orthorhombic C2La2Te (001) surface (Cmcm); r2SCAN+rVV10; surface energy γ: 1.15 J/m2
orthorhombic BaC4LaNi2 (211) surface (Amm2), no spin; r2SCAN meta-GGA; surface energy γ: 0.98 J/m2
B1 cerium nitride (100) surface; GGA-PBE; surface energy γ: 0.91 J/m2
Sr3Rh8B6 (Fmmm), (113) surface; r2SCAN meta-GGA; surface energy γ: 1.57 J/m2